Computed values

formula & case & functional & remark & segregation energy from an interstitial site in bulk NiAl (negative if bound) [eV] \\
\hline
fluorine interstitial impurity at the Σ3 (111)[1-10] symmetric tilt grain boundary of CsCl-type NiAl & most energetically favourable interstice, solute density of one atom per 0.57 nm² & r2SCAN meta-GGA & not checked against measurements & -1.43 \\